crystal, space group, case, method, remark, result
Ga2Mo2HfSc, "Amm2, orthorhombic", "ε_[010] = +3%, uniaxial", PBE, "doubtful: the average over energy may be far from the value at the Fermi level itself, and can even change the other way", density of states within about 0.4 eV of the Fermi level 0.714 states/eV per atom
HfZr4S10, I4/m, -, PBE, -, density of states within about 0.4 eV of the Fermi level 0.219 states/eV per atom
WMoN2, P3m1, "+2.4% biaxial strain in the (0001) plane, other dimensions held", r2SCAN, -, density of states within about 0.4 eV of the Fermi level 0.719 states/eV per atom
NbWO5, Pmmm, -, r2SCAN, doubtful, density of states within about 0.4 eV of the Fermi level 0.317 states/eV per atom
Sn3Pb3C4Ge2, P3m1, -, LDA, -, density of states within about 0.4 eV of the Fermi level 0.211 states/eV per atom
Au2Ba3, "R-3, rhombohedral", +2% equibiaxial strain in (0001), PBEsol, -, "density of states within about 0.4 eV of the Fermi level 0.846 states/eV per atom; energy relative to the unstrained cell 1.945 meV/atom; mean in-plane stress, positive in tension 0.435 GPa"
Ti2CN, "Pmm2, orthorhombic", -, PBEsol, -, density of states within about 0.4 eV of the Fermi level 0.307 states/eV per atom; energy relative to the Pmmm order -10.80 meV/atom
ZrHfH4, "Fd-3m, cubic", -, r2SCAN, -, density of states within about 0.4 eV of the Fermi level 0.334 states/eV per atom; energy relative to the R-3m order 4.202 meV/atom
Ag11CuSn4, Fmm2, +1.5% biaxial strain in the (010) plane, r2SCAN, -, "density of states within about 0.4 eV of the Fermi level 0.248 states/eV per atom; energy relative to the unstrained cell 3.154 meV/atom; mean in-plane stress, positive in tension 1.842 GPa"
pyrite-type ruthenium oxide, -, -, r2SCAN, -, density of states within about 0.4 eV of the Fermi level 0.451 states/eV per atom
Si2CGe, "P3m1, trigonal", "ε_[0001] = -1.5%, uniaxial", r2SCAN, -, "density of states within about 0.4 eV of the Fermi level 0.122 states/eV per atom; energy relative to the unstrained cell 3.052 meV/atom; uniaxial stress, positive in tension -4.423 GPa"
titanium aluminium carbide 312 MAX phase, -, -, PBE, -, density of states within about 0.4 eV of the Fermi level 0.331 states/eV per atom
WRe3O12, Pmm2, -, AM05+U, doubtful, density of states within about 0.4 eV of the Fermi level 0.358 states/eV per atom
Mn2Na2PAs, "P4mm, tetragonal", "spin-polarized, FM", r2SCAN, -, density of states within about 0.4 eV of the Fermi level 0.532 states/eV per atom; spin polarisation near the Fermi level -15.69 %; largest spin moment on one atom 2.298 μB
VHfO4, "P21, monoclinic", -, PBE, -, density of states within about 0.4 eV of the Fermi level 0.404 states/eV per atom; spin polarisation near the Fermi level 97.95 %; largest spin moment on one atom 0.785 μB
copper(I) arsenide, "I-43d, cubic", "-2.25% [001] uniaxial strain, lateral dimensions fixed", LDA, -, "density of states within about 0.4 eV of the Fermi level 0.238 states/eV per atom; energy relative to the unstrained cell 4.221 meV/atom; uniaxial stress, positive in tension -4.346 GPa"
Mo3ZrSi8, "C222, orthorhombic", -, PBE, -, density of states within about 0.4 eV of the Fermi level 0.402 states/eV per atom
V3WO8, "Pmmm, orthorhombic", +4.5% [010]/[001] shear strain, PBE, -, density of states within about 0.4 eV of the Fermi level 0.513 states/eV per atom; spin polarisation near the Fermi level 72.13 %; largest spin moment on one atom 1.557 μB; energy relative to the unstrained cell 3.343 meV/atom; shear stress 2.314 GPa
Hf2CN, "C2/m, monoclinic", R-3m-type ordering, revTPSS, -, density of states within about 0.4 eV of the Fermi level 0.227 states/eV per atom
VHf2TiO8, "P2, monoclinic", -, RPBE, "doubtful: the average over energy may be far from the value at the Fermi level itself, and can even change the other way", density of states within about 0.4 eV of the Fermi level 0.266 states/eV per atom; spin polarisation near the Fermi level 99.22 %
ZnMnSeTe, R-3m, spins ferromagnetic, LDA, -, density of states within about 0.4 eV of the Fermi level 0.571 states/eV per atom; spin polarisation near the Fermi level -15.15 %; largest spin moment on one atom 3.768 μB
AlRuNb4C2, "P-3m1, trigonal", +6.75% [0001]/[11-20] shear strain, PBEsol, -, density of states within about 0.4 eV of the Fermi level 0.466 states/eV per atom
CsCl-type CdCa, -, -, r2SCAN+rVV10, -, density of states within about 0.4 eV of the Fermi level 0.608 states/eV per atom
Ni8PdFe2Mn, "P4mm, tetragonal", "ε_[001] = +1.5%, uniaxial", PBE, -, "density of states within about 0.4 eV of the Fermi level 0.866 states/eV per atom; spin polarisation near the Fermi level -43.36 %; largest spin moment on one atom 3.365 μB; energy relative to the unstrained cell 1.214 meV/atom; uniaxial stress, positive in tension 2.280 GPa"